DFT results

With DFT (r2SCAN), we obtain for Co substituted for Mo at the (211) twin boundary of C11b-type MoSi2 (substituting for Mo 1.6 Å from the boundary plane, one solute atom per 0.85 nm²) (remark: not checked against measurements) a segregation energy from a substitutional site in bulk MoSi2 (negative if bound) of -0.78 eV. Calculations on Mg on In's site next to N on O's site in bixbyite In2O3 (space group Ia-3) (charge +2, spin 1, on the In site with 6 O at a mean 2.19 Å, about C1 symmetry, nucleus: In with 5 O at 2.10 to 2.17 Å, 3.47 Å from the atom with the most spin) with r²SCAN on HSE06 geometries (remark: the isotropic part lacks core polarization) yield an isotropic ¹¹⁵In hyperfine coupling a of 7.55 MHz and an axial ¹¹⁵In hyperfine coupling b (A∥ = a + 2b) of 2.07 MHz. With r²SCAN+rVV10, we obtain for Al0.67Sc0.33N, layered hexagonal, buckling suppressed by constraint, Y dopant on 16.7% of cation sites (clamped to the wurtzite phase's (0001) plane at +1% biaxial strain, one quasi-random Al24Sc16Y8N48 cell) (remark: not checked against measurements) an energy relative to the wurtzite film of 131.6 meV per formula unit. Calculations on one impact of a neutral 5 eV Cl atom on self-standing graphene sheet (incident along the normal, aimed at a point 0.1 Å from the highest C atom, on a line that passes 0.10 Å from C at the top and 1.36 Å from C at the top, slab at 0 K) with r²SCAN molecular dynamics (remark: not checked against measurements; one trajectory, not a mean) yield an energy along the normal that the reflected Cl lacks to escape of 0.08 eV and a lateral kinetic energy of the reflected Cl (as it comes clear) of 0 eV. Calculations on a nearest-neighbor F_{O}–Ti_{Hf} pair in ferroelectric orthorhombic hafnium oxide (charge 0, spin 1/2, on the O site with 3 Hf at a mean 2.10 Å, about C1 symmetry, nucleus: O with 1 Ti at 2.09 Å and 3 Hf at 2.11 to 2.21 Å, 2.09 Å from the atom with the most spin) with r²SCAN on HSE06 geometries (remark: the electron may be partly the host's own; in a test radical the isotropic part was over 25% off the all-electron value) yield an isotropic ¹⁷O hyperfine coupling a of 2.14 MHz and an axial ¹⁷O hyperfine coupling b (A∥ = a + 2b) of -1.58 MHz. With r²SCAN+rVV10, we obtain for one He atom in La2Si2O7 with an amorphous structure (at one cell's lowest site, centred 2.96 Å from the nearest atom of the undisturbed glass, closest contact He to La 2.96 Å, at rest) (remark: a learned potential made the glass) a harmonic wavenumber of the guest with the glass held still (highest mode) of 140 cm-1, a harmonic wavenumber of the guest with the glass held still (2nd highest mode) of 120 cm-1 and a harmonic wavenumber of the guest with the glass held still (3rd highest mode) of 70 cm-1. Calculations on the gas-phase protolysis Pt(MeCp)(CH3)Cl2 + HCl → Pt(MeCp)Cl3 + CH4 with ωB97X-D3(BJ) yield a reaction entropy at 298 K and 1 bar of -7.5 J/(mol K) and a zero-point contribution to the reaction enthalpy of 5.1 kJ/mol. Calculations on an O atom (bonded to 2 In and 1 Ga at 1.98 to 2.16 Å) in indium gallium oxide (amorphous, 2 In per 1 Ga) (defect-free, quenched sample 4) with r²SCAN with semicore states (remark: such values missed their lab check; a learned potential made the glass) yield a quadrupole coupling C_Q of ¹⁷O of 4.47 MHz. Calculations on an O atom (bonded to 2 Ga and 2 Zn; 3.06 Å from the defect) at an O vacancy holding two H (charge +2; as one H on metal and a hydroxyl; the missing O was bonded to 4 Zn; nearest metals Zn at 1.8 Å, Zn at 1.9 Å, Zn at 2.1 Å, Zn at 2.4 Å and Zn at 3.4 Å) in gallium zinc oxide (amorphous, 1 Ga per 2 Zn) with DFT (r2SCAN) (remark: such values missed their lab check; a learned potential made the glass) yield a quadrupole coupling C_Q of ¹⁷O of 2.01 MHz and a field-gradient asymmetry η of 0.88. Calculations on the band of the rock of CH3 bonded to N (the 2nd highest in wavenumber of 3 such; one mode per cell) at the reacting site after the step SiMe3(NMe2) → SiMe3* + NMe2* on adsorbate-free MgO(100) (1.4 nm² cell) with HSE06-D3(BJ) (remark: not checked against measurements; the product may have lower forms) yield an infrared intensity (per cell, field normal to the surface) of 7.1 km/mol. With ωB97M-V/C-PCM//B3LYP-D4, we obtain for the aqueous cleavage of the Ge-Si bond of Ge(OH)2-Si on an edge of a ten-atom cage cut from silicon and capped with H, as on a (100) face, with Si elsewhere (a cluster model of SiGe) by water (3 further explicit waters, in pure water, an alternative to the lowest path found, associative path) (remark: this method missed its lab check; ωB97M-V's barriers for Ge and SiGe are far above those from measured etch rates) a Gibbs energy barrier at 25 °C (largest rise from the reactants or any minimum reached first) of 138.3 kJ/mol. Calculations on the ligand redistribution GeH4(g) + TiCl4(g) → GeH3Cl(g) + TiHCl3(g) with PW6B95-D3(BJ)//ωB97X-D3(BJ) (remark: not checked against measurements) yield an activation enthalpy at 298 K (from separated reactants, singlet path) of 134.3 kJ/mol.